Calculated properties

- Fe2Cr3O12 (space group P21/c): r2SCAN+U formation energy -1.63 eV/atom
- In3Se (space group Imma): r2SCAN+rVV10 formation energy -0.26 eV/atom
- Re3Tc (space group P63/mmc): r2SCAN formation energy 0.00 eV/atom
- Sn4SbSeS2 (space group P2/m): r2SCAN+rVV10 formation energy -0.27 eV/atom
- Ca3Ir4Ge4 (space group I-43m): r2SCAN formation energy -0.75 eV/atom
- CsZnIn2Cl5 (space group I4/mcm): r2SCAN+rVV10 formation energy -1.48 eV/atom
- TlPuBr5 (space group C2/c): r2SCAN+rVV10 formation energy -1.37 eV/atom
- Ti5Co6Ni (space group Immm): r2SCAN formation energy -0.31 eV/atom
- Cs2MnSn3O8 (space group R3m): r2SCAN+U formation energy -1.92 eV/atom
- Ni8GaGe2 (space group C2/m): r2SCAN formation energy -0.20 eV/atom
- C12H10Cu3N36O2 (space group P-1): r2SCAN+rVV10 formation energy 0.04 eV/atom
- LaZn3As3 (space group R-3): r2SCAN formation energy -0.72 eV/atom
- Al8O5(BO4)(BO3)3 (space group C2/m): r2SCAN formation energy -3.09 eV/atom; vs lab value: Al4B2O9 (orthorhombic): formation enthalpy -4690.7 kJ/mol (298 K)
- K2HfTiO5 (space group Cmc21): r2SCAN formation energy -2.98 eV/atom
- VMoNi2 (space group P4/mmm): r2SCAN formation energy -0.09 eV/atom
- TaPt6Al (space group P4/mmm): r2SCAN formation energy -0.76 eV/atom
- La3BiNSe (space group P21/m): r2SCAN+rVV10 formation energy -1.65 eV/atom
- V3Cr2Al2 (space group R-3m): r2SCAN formation energy -0.18 eV/atom
- Ca2Ni3Sn2 (space group Pmma): r2SCAN formation energy -0.40 eV/atom
- ZrZnGa6 (space group Cmmm): r2SCAN formation energy -0.13 eV/atom
- La8Sc2In (space group C2/m): r2SCAN formation energy -0.09 eV/atom
- In4CrBr7 (space group C2/m): r2SCAN+U+rVV10 formation energy -0.80 eV/atom
- Ca4LaZn5 (space group P4/mmm): r2SCAN formation energy -0.25 eV/atom
- BaBi2Nb2O9 (space group Cmc21): r2SCAN formation energy -2.47 eV/atom
- ZnGe12Si16P3 (space group P1): r2SCAN formation energy 0.02 eV/atom
- CuHgNiF6 (space group P42nm): r2SCAN+U formation energy -1.89 eV/atom
- Cs2TcBr5Cl (space group I4mm): r2SCAN+rVV10 formation energy -1.44 eV/atom
- CsPuTeO6 (space group Imma): r2SCAN formation energy -2.07 eV/atom
- Hf4Ni3Ir (space group Pm): r2SCAN formation energy -0.63 eV/atom
- CaSn2Se3 (space group P-3m1): r2SCAN+rVV10 formation energy -1.03 eV/atom
- LiTlCuF6 (space group P-31c): r2SCAN formation energy -2.21 eV/atom
- MgTaPt2 (space group Pmm2): r2SCAN formation energy -0.76 eV/atom